DFT results

[a mean-field microkinetic model on rev-vdW-DF2 (worse than guessing on published processes)] Mo thermal ALD on Mo(110) with MoO₂Cl₂ as the precursor and Al(CH₃)₃ as the co-reactant, doses: 10 Pa for 2 s then 100 Pa for 10 s, with 5 s purges (remark: this model missed its lab check; saturation is unsure, as dense layers rebuild the surface; no growth of Mo, with solid C favoured; that may be false, as this functional puts deposition too far uphill; not yet steady): net areal density of Mo atoms added per cycle at 200 °C = 0.00 atoms/nm²
[a mean-field microkinetic model on RPBE//rev-vdW-DF2 (worse than guessing on published processes)] thermal ALD of Mo3Si on Si-terminated Mo3Si(110) from Mo(CO)6, then SiH3Cl, doses: 10 Pa for 2 s then 100 Pa for 10 s, with 5 s purges (remark: this model missed its lab check; growth from the precursor alone may be false; the model has no sink for the precursor's carbon, so any that stays limits growth; no growth of Mo3Si; that may be false, as this functional puts deposition too far uphill): net areal density of Mo atoms added per cycle at 400 °C = 0.00 atoms/nm², net areal density of Si atoms added per cycle at 400 °C = 0.00 atoms/nm²
[a mean-field microkinetic model on r²SCAN+rVV10//rev-vdW-DF2 (worse than guessing on published processes)] thermally activated (plasma-free) ALD of MoSi₂ on tetragonal MoSi₂(112) with Si termination, half-cycles in the order MoCl₄, SiH₃Cl, doses: 10 Pa for 2 s then 100 Pa for 10 s, with 5 s purges (remark: this model missed its lab check; some by-products' volatility is assumed; saturation is unsure, as dense layers rebuild the surface; no growth of MoSi2; that may be false, as this functional puts deposition too far uphill): net areal density of Mo atoms added per cycle at 100 °C = 0.00 atoms/nm², net areal density of Si atoms added per cycle at 100 °C = 0.00 atoms/nm²